First-principles data

DFT (PBEsol) gives NaCl-type lanthanum monosulfide an electronic density of states near the Fermi level (within about 0.2 eV) of 0.542 states/eV per atom and a Fermi velocity averaged over the Fermi surface of 7.302 10⁵ m/s. PBE0 gives cubic K3Bi (Fm-3m) (-1% uniaxial strain along [110]) a theoretical band-gap energy of 1.39 eV.